## SiCl2 on Ru(0001) with one hcp-hollow O per four surface Ru atoms in a (2×2) arrangement, coverage 0.99 per nm², intact
r2SCAN+rVV10 results
remark: a bond of the surface opens
net atoms-in-molecules (Bader) charge on the adsorbate: 0.89 e
adsorbate-induced work function change: 0.18 eV

## NH2 adsorbed on an α-cristobalite SiO2(101) slab carrying 4.9 Si-CH3 per nm², coverage 0.61 per nm², intact
r2SCAN+rVV10 results
net atoms-in-molecules (Bader) charge on the adsorbate: -0.01 e
adsorption-induced change in vacuum level, ΔE_vac: 0.31 eV
modulus of the adsorbate's Hirshfeld-projected spin magnetic moment: 0.94 Bohr magnetons

## GaEt3 adsorbed on a free monolayer of h-BN, coverage 0.74 per nm², intact
r2SCAN+rVV10 results
net atoms-in-molecules (Bader) charge on the adsorbate: -0.02 e
adsorption-induced change in vacuum level, ΔE_vac: 0.06 eV

## CHF3 adsorbed on Ir(111), with a quarter layer of O in fcc hollows (2×2), coverage 0.98 per nm², intact
r2SCAN+rVV10 results
net atoms-in-molecules (Bader) charge on the adsorbate: -0.01 e
adsorbate-induced work function change: -0.03 eV

## adsorbed CH on Si-terminated CoSi2(111)
rev-vdW-DF2 results
net QTAIM charge on the adsorbate: -1.43 e
ΔΦ upon adsorption (1 adsorbate per 1.12 nm²): -0.27 eV
maximum harmonic vibrational wavenumber of the adsorbate: 3031 cm⁻¹

## CH2NCH adsorbate on the silicon-terminated (112) face of tetragonal-phase MoSi2
rev-vdW-DF2 results
net QTAIM charge on the adsorbate: -1.62 e
ΔΦ upon adsorption (1 adsorbate per 1.24 nm²): -0.52 eV
maximum harmonic vibrational wavenumber of the adsorbate: 3014 cm⁻¹

## ZnEt2 adsorbed on bare anatase TiO2(101), coverage 0.52 per nm², intact
r2SCAN+rVV10 results
net atoms-in-molecules (Bader) charge on the adsorbate: 0.12 e
adsorption-induced change in vacuum level, ΔE_vac: -0.18 eV

## hexafluoroacetylacetone (enol) adsorbed on bare TiN(100), coverage 0.86 per nm², intact
r2SCAN+rVV10 results
remark: at best metastable, as a reacted form is lower in r2SCAN+rVV10
net atoms-in-molecules (Bader) charge on the adsorbate: -1.39 e
adsorbate-induced work function change: 1.31 eV

## SiH3Cl on hydroxylated monoclinic HfO2(-111) with 2.3 terminal and 2.3 bridging OH per nm², coverage 0.76 per nm², intact
r2SCAN+rVV10 results
remark: partly dissociated, with a bond stretched by over 18%; at best metastable, as a reacted form is lower in r2SCAN+rVV10
net atoms-in-molecules (Bader) charge on the adsorbate: 0.14 e
adsorption-induced change in vacuum level, ΔE_vac: 0.19 eV

## CH adsorbed on Rh(111) already carrying 6.0 CO adsorbates per square nanometre, 1.01 nm² cell
rev-vdW-DF2 results
net QTAIM charge on the adsorbate: -0.21 e
change in work function due to adsorption: -0.17 eV
maximum harmonic vibrational wavenumber of the adsorbate: 2973 cm⁻¹

## CH adsorbed on Mo(110) precovered with 10.7 O per nm², 1.12 nm² cell
rev-vdW-DF2 results
remark: the layer has a lower arrangement that the search missed
net QTAIM charge on the adsorbate: -0.93 e
change in work function due to adsorption: 0.04 eV
maximum harmonic vibrational wavenumber of the adsorbate: 2908 cm⁻¹

## TiCl4 adsorbed on hydroxylated monoclinic ZrO2(001), with 7.5 bridging OH per nm², coverage 0.93 per nm², intact
r2SCAN+rVV10 results
remark: at best metastable, as a reacted form is lower in r2SCAN+rVV10
net atoms-in-molecules (Bader) charge on the adsorbate: -0.22 e
adsorption-induced change in vacuum level, ΔE_vac: 0.95 eV

## NiF(ads) on the mixed Ni–Si termination of NiSi(010) (unit cell edges b < a < c)
rev-vdW-DF2 results
net QTAIM charge on the adsorbate: -0.75 e
ΔΦ upon adsorption (1 adsorbate per 1.16 nm²): 0.32 eV
maximum harmonic vibrational wavenumber of the adsorbate: 461 cm⁻¹

## ruthenocene on clean W(110), coverage 0.88 per nm², intact
r2SCAN+rVV10 results
remark: partly dissociated, with a bond stretched by over 18%
net atoms-in-molecules (Bader) charge on the adsorbate: -1.66 e
adsorbate-induced work function change: -1.51 eV

## SiMe3(NMe2) adsorbed on bare bixbyite In2O3(111), coverage 0.56 per nm², intact
r2SCAN+rVV10 results
net atoms-in-molecules (Bader) charge on the adsorbate: 0.09 e
adsorption-induced change in vacuum level, ΔE_vac: -0.60 eV

## Hf(MeCp)(NH2) adsorbed on Hf/N-terminated HfN(100)
rev-vdW-DF2 results
remark: the program warned about an electronic state
net QTAIM charge on the adsorbate: -0.13 e
ΔΦ upon adsorption (1 adsorbate per 1.03 nm²): -0.08 eV
maximum harmonic vibrational wavenumber of the adsorbate: 3401 cm⁻¹